DFT results

| compound | symmetry | functional | result |
|---|---|---|---|
| Rb2TlHgCl5 | Cmcm | r2SCAN+rVV10 | EFG tensor eigenvalue Vzz for Hg 10.2 ×10²¹ V/m²; Hg-site field-gradient asymmetry parameter 0.63; Hg quadrupolar coupling magnitude 95.1 MHz; highest zero-field quadrupole resonance frequency of the Hg nuclei 50.6 MHz |
| Ca3IrZn3 | C2/m | r2SCAN | EFG tensor eigenvalue Vzz for Ir -10.9 ×10²¹ V/m²; Ir-site field-gradient asymmetry parameter 0.00; Ir quadrupolar coupling magnitude 215 MHz; highest zero-field quadrupole resonance frequency of the Ir nuclei 108 MHz |
| Mg5Ag6Au | Immm | r2SCAN | EFG tensor eigenvalue Vzz for Au 2.52 ×10²¹ V/m²; Au-site field-gradient asymmetry parameter 0.44; Au quadrupolar coupling magnitude 33.3 MHz; highest zero-field quadrupole resonance frequency of the Au nuclei 17.2 MHz |
| PdAuBi2 | P-3m1 | r2SCAN | EFG tensor eigenvalue Vzz for Au -17.7 ×10²¹ V/m²; Au-site field-gradient asymmetry parameter 0.00 |
| Ni12IrCu3 | P4/mmm | r2SCAN | EFG tensor eigenvalue Vzz for Ir -2.47 ×10²¹ V/m²; Ir-site field-gradient asymmetry parameter 0.00; Ir quadrupolar coupling magnitude 48.7 MHz; highest zero-field quadrupole resonance frequency of the Ir nuclei 24.4 MHz |
| MoNiPt2 | Pmmn | r2SCAN | EFG tensor eigenvalue Vzz for Pt -3.88 ×10²¹ V/m²; Pt-site field-gradient asymmetry parameter 0.46 |
| CaScPt2Zn2 | P-3m1 | r2SCAN | EFG tensor eigenvalue Vzz for Pt 18.9 ×10²¹ V/m²; Pt-site field-gradient asymmetry parameter 0.00 |
| HfIr2Au | P4/mmm | r2SCAN | EFG tensor eigenvalue Vzz for Hf -7.72 ×10²¹ V/m²; Hf quadrupolar coupling magnitude 629 MHz; highest zero-field quadrupole resonance frequency of the Hf nuclei 135 MHz; EFG tensor eigenvalue Vzz for Ir 8.56 ×10²¹ V/m²; Ir-site field-gradient asymmetry parameter 0.14 |
| IrPd2Al4 | Cmmm | r2SCAN | EFG tensor eigenvalue Vzz for Ir -3.90 ×10²¹ V/m²; Ir-site field-gradient asymmetry parameter 0.70; Ir quadrupolar coupling magnitude 76.9 MHz; highest zero-field quadrupole resonance frequency of the Ir nuclei 41.5 MHz |
| Hf2IrAl3 | P6_3/mmc | r2SCAN | EFG tensor eigenvalue Vzz for Hf 0.86 ×10²¹ V/m²; Hf-site field-gradient asymmetry parameter 0.00; Hf quadrupolar coupling magnitude 69.7 MHz; highest zero-field quadrupole resonance frequency of the Hf nuclei 14.9 MHz; EFG tensor eigenvalue Vzz for Ir 7.32 ×10²¹ V/m²; Ir-site field-gradient asymmetry parameter 0.00 |
| BaPtAuSb2 | P2_1/m | r2SCAN+rVV10 | EFG tensor eigenvalue Vzz for Pt -8.24 ×10²¹ V/m²; Pt-site field-gradient asymmetry parameter 1 |
| CrAu4 | I4/m | r2SCAN | EFG tensor eigenvalue Vzz for Au -2.84 ×10²¹ V/m²; Au-site field-gradient asymmetry parameter 0.75 |
| Ag2HgSeCl2 | Cmc21 | r2SCAN+rVV10 | EFG tensor eigenvalue Vzz for Hg -57.3 ×10²¹ V/m²; Hg-site field-gradient asymmetry parameter 0.20; Hg quadrupolar coupling magnitude 536 MHz; highest zero-field quadrupole resonance frequency of the Hg nuclei 270 MHz |
| Y3RhPt2ZnSn2 | Amm2 | r2SCAN | EFG tensor eigenvalue Vzz for Pt 40.3 ×10²¹ V/m²; Pt-site field-gradient asymmetry parameter 0.12; Zn-site field-gradient asymmetry parameter 0.02 |
| Sr3Pt2 | R-3 | r2SCAN | EFG tensor eigenvalue Vzz for Pt -16.4 ×10²¹ V/m²; Pt-site field-gradient asymmetry parameter 0.16 |
| Hf2TiAuC | P4/mmm | r2SCAN | EFG tensor eigenvalue Vzz for Hf -49.2 ×10²¹ V/m²; Hf quadrupolar coupling magnitude 4013 MHz; highest zero-field quadrupole resonance frequency of the Hf nuclei 860 MHz |
| Pd6PtZn5 | Immm | r2SCAN | EFG tensor eigenvalue Vzz for Pt -4.51 ×10²¹ V/m²; Pt-site field-gradient asymmetry parameter 0.59 |
| AuAlS2 | Cc | r2SCAN | EFG tensor eigenvalue Vzz for Au -45.7 ×10²¹ V/m²; Au-site field-gradient asymmetry parameter 0.37; Au quadrupolar coupling magnitude 605 MHz; highest zero-field quadrupole resonance frequency of the Au nuclei 309 MHz |
| YbIrSi | Pnma | r2SCAN | EFG tensor eigenvalue Vzz for Ir -8.75 ×10²¹ V/m²; Ir-site field-gradient asymmetry parameter 0.84; Ir quadrupolar coupling magnitude 173 MHz; highest zero-field quadrupole resonance frequency of the Ir nuclei 95.9 MHz |
| Co3Ir | I4/mmm | r2SCAN | EFG tensor eigenvalue Vzz for Ir 2.27 ×10²¹ V/m²; Ir-site field-gradient asymmetry parameter 0.00; Ir quadrupolar coupling magnitude 44.7 MHz; highest zero-field quadrupole resonance frequency of the Ir nuclei 22.4 MHz |
| Sr5MgZn2 | I4/mcm | r2SCAN | EFG tensor eigenvalue Vzz for Mg -0.49 ×10²¹ V/m²; Mg-site field-gradient asymmetry parameter 0.25; Mg quadrupolar coupling magnitude 2.36 MHz; highest zero-field quadrupole resonance frequency of the Mg nuclei 0.699 MHz; EFG tensor eigenvalue Vzz for Zn -3.69 ×10²¹ V/m²; Zn-site field-gradient asymmetry parameter 0.24 |
| Ag2BiSbSe4 | I-4m2 | r2SCAN | EFG tensor eigenvalue Vzz for Bi -3.70 ×10²¹ V/m²; Bi-site field-gradient asymmetry parameter 0.00; Bi quadrupolar coupling magnitude 37.7 MHz; highest zero-field quadrupole resonance frequency of the Bi nuclei 6.28 MHz; EFG tensor eigenvalue Vzz for Sb 3.52 ×10²¹ V/m²; Sb-site field-gradient asymmetry parameter 0.00 |
| AgAu2Bi | P4/mmm | r2SCAN | EFG tensor eigenvalue Vzz for Au -4.66 ×10²¹ V/m²; Au-site field-gradient asymmetry parameter 0.54; Au quadrupolar coupling magnitude 61.6 MHz; highest zero-field quadrupole resonance frequency of the Au nuclei 32.3 MHz |
| Y2RhPt | Pmc2_1 | r2SCAN | EFG tensor eigenvalue Vzz for Pt 16.7 ×10²¹ V/m²; Pt-site field-gradient asymmetry parameter 0.30 |